Calculated properties

| formula | space group | system | theory | remark | result |
|---|---|---|---|---|---|
| BO2N | - | 2D sheet | DFT-PBEsol | - | frequency of the lowest Γ-point optical mode (negative values denote imaginary frequencies) 207.1 cm-1 |
| wurtzite cadmium selenide | No. 186 | -2% [0001] uniaxial strain | bond-order (force field) | without LO-TO splitting | highest phonon wavenumber at q = 0 (without LO–TO splitting) 231 cm-1 |
| Cd2Hg4S3Te3 | No. 156 | - | PET-MAD-S 1.6 (machine-learned potential) | - | mean atomic volume 30 Å^3/atom |
| SnSi6C7 | R3m | at 4 GPa | GFN1-xTB (tight binding) | - | directional harmonic mean hole mass ⟨1/m_h*⟩⁻¹ 1.232 mₑ |